Cu2GeO3 in #9, nitrogen at the oxygen position by r2SCAN, against HSE06's band edges => defect's deepest level, from the nearer band edge 0.24 eV, defect's acceptor level, above the valence-band top 1.31 eV
In4As3P in P-43m, interstitial H by a hydrogen-like model (on r2SCAN+rVV10's band mass) (remark: a hydrogen-like estimate) => defect's deepest level, from the nearer band edge 0.00 eV, defect's donor level, below the conduction-band bottom 0.00 eV
Sb16Se21S3 in P-1, Cu on Sb's site by r2SCAN+rVV10, against HSE06's band edges => defect's deepest level, from the nearer band edge 0.70 eV
spinel Mg2GeO4, interstitial gallium by r2SCAN, against HSE06's band edges => defect's deepest level, from the nearer band edge 2.36 eV
AgPS3 in C2/m, Pd on Ag's site by r2SCAN+rVV10, against HSE06's band edges => defect's deepest level, from the nearer band edge 0.98 eV, defect's donor level, below the conduction-band bottom 1.36 eV, dopant acceptor level above the valence-band top 1.90 eV
MoCa3O6 in #148, interstitial aluminum by r2SCAN, against HSE06's band edges => defect's deepest level, from the nearer band edge 1.29 eV
Ta3Bi7O18 in #1, interstitial aluminum by r2SCAN, against HSE06's band edges => defect's deepest level, from the nearer band edge 0.75 eV
ordered Sn0.25Ge0.75Te in #160, interstitial hydrogen by a hydrogen-like model (on r2SCAN+rVV10's band mass) (remark: a hydrogen-like estimate) => defect's deepest level, from the nearer band edge 0.00 eV, defect's acceptor level, above the valence-band top 0.00 eV
NbSnO4 in #8, interstitial silver by r2SCAN, against HSE06's band edges => defect's deepest level, from the nearer band edge 0.86 eV
rutile TiO2, interstitial magnesium by r2SCAN, against HSE06's band edges => defect's deepest level, from the nearer band edge 0.13 eV
Sb2AsS2 in #12, interstitial hydrogen by a hydrogen-like model (on r2SCAN+rVV10's band mass) (remark: a hydrogen-like estimate) => defect's deepest level, from the nearer band edge 0.00 eV, defect's donor level, below the conduction-band bottom 0.00 eV
Mg2NCl in #166, sulfur at the chlorine position by r2SCAN+rVV10, against HSE06's band edges (remark: with a trapped carrier that spread in a larger cell) => defect's deepest level, from the nearer band edge 0.38 eV, defect's acceptor level, above the valence-band top 0.38 eV
B-type Lu2O3, interstitial gallium by r2SCAN, against HSE06's band edges => defect's deepest level, from the nearer band edge 2.47 eV
SnGa4Sb2Se in #121, beryllium at the gallium position by a hydrogen-like model (on r2SCAN+rVV10's band mass) (remark: a hydrogen-like estimate) => defect's deepest level, from the nearer band edge 0.02 eV, Be's acceptor level above the valence-band top 0.02 eV
Be4CdTe5 in #119, lithium at the beryllium position by a hydrogen-like model (on r2SCAN+rVV10's band mass) (remark: a hydrogen-like estimate) => defect's deepest level, from the nearer band edge 0.09 eV, defect's acceptor level, above the valence-band top 0.09 eV
Sn2Cd2Sb3As in #5, interstitial hydrogen by a hydrogen-like model (on r2SCAN+rVV10's band mass) (remark: a hydrogen-like estimate) => defect's deepest level, from the nearer band edge 0.00 eV, defect's donor level, below the conduction-band bottom 0.00 eV
CoSbS in #198, interstitial copper by r2SCAN, against HSE06's band edges => defect's deepest level, from the nearer band edge 0.30 eV
AlGa2InO6 in #15, interstitial copper by r2SCAN, against HSE06's band edges => defect's deepest level, from the nearer band edge 1.40 eV
ZnTe in #181, interstitial hydrogen by r2SCAN+rVV10, against HSE06's band edges => defect's deepest level, from the nearer band edge 0.58 eV, defect's donor level, below the conduction-band bottom 0.58 eV, defect's acceptor level, above the valence-band top 0.85 eV, formation energy of interstitial H⁺ at the valence-band top 1.27 eV
In4Cu3AgTe8 in #1, interstitial hydrogen by r2SCAN+rVV10, against HSE06's band edges => defect's deepest level, from the nearer band edge 0.42 eV, defect's donor level, below the conduction-band bottom 0.42 eV, defect's acceptor level, above the valence-band top 0.58 eV, formation energy of interstitial H⁺ at the valence-band top 1.40 eV
Sn7TiO16 in #71, interstitial cobalt by r2SCAN, against HSE06's band edges => defect's deepest level, from the nearer band edge 1.59 eV
Ba5Si2N6 in P212121, K on Ba's site by r2SCAN, against HSE06's band edges => defect's deepest level, from the nearer band edge 0.53 eV, dopant acceptor level above the valence-band top 0.53 eV
BeSiAsP in #9, zinc at the silicon position by r2SCAN, against HSE06's band edges => defect's deepest level, from the nearer band edge 0.52 eV
CuC2N3 in Cmcm, interstitial H by r2SCAN+rVV10, against HSE06's band edges => defect's deepest level, from the nearer band edge 1.52 eV, defect's donor level, below the conduction-band bottom 2.39 eV, defect's acceptor level, above the valence-band top 1.88 eV, formation energy of interstitial H⁺ at the valence-band top 0.19 eV
LaYO4 in #8, sodium at the yttrium position by r2SCAN, against HSE06's band edges => defect's deepest level, from the nearer band edge 1.71 eV
La3Ga5O12 in Ia-3d, interstitial Zn by r2SCAN, against HSE06's band edges => defect's deepest level, from the nearer band edge 0.91 eV
NiAs-type MgTe, antimony at the tellurium position by r2SCAN+rVV10, against HSE06's band edges => defect's deepest level, from the nearer band edge 0.54 eV, defect's acceptor level, above the valence-band top 0.54 eV, defect's classical barrier to capture 0.20 eV, peak energy of the acceptor's emission 0.57 eV
CaTa4O11 in P6322, interstitial Mg by r2SCAN, against HSE06's band edges => defect's deepest level, from the nearer band edge 0.63 eV
In7Te10 in R32, Sb on Te's site by r2SCAN+rVV10, against HSE06's band edges => defect's deepest level, from the nearer band edge 0.67 eV, defect's donor level, below the conduction-band bottom 0.67 eV, dopant acceptor level above the valence-band top 1.16 eV
Ti4Sr3BaO12 in #107, interstitial copper by r2SCAN, against HSE06's band edges => defect's deepest level, from the nearer band edge 1.27 eV
In3GaO6 in R-3, interstitial Co by r2SCAN, against HSE06's band edges => defect's deepest level, from the nearer band edge 1.35 eV
Sr3GeN3 in R-3, C on N's site by r2SCAN+rVV10, against HSE06's band edges => defect's deepest level, from the nearer band edge 0.18 eV